We ran r2SCAN with HSE06 band edges on antisite Ta on the Rh sublattice (TaRh) in TaRhSr$_{4}$O$_{8}$ in Cmmm (Δμ at the growth limit of lowest defect ΔH$_{f}$) (remark: further charges may be stable) and found that its defect formation energy at the valence band maximum (q = +2) is -2.38 eV.